Simulation summary

the (100) 180° domain wall in orthorhombic Pca21 ZrO₂ (with the tetragonal pattern reversed and the polar layers in register, at -1% biaxial strain across the polar axis) was studied in HSE06 on r2SCAN+rVV10 geometries (remark: not checked against measurements), where its EDW equals 241.3 mJ/m² and its domain-wall migration barrier for a one-step move of the whole wall, oxygen crossing the cation plane equals 30.6 mJ/m².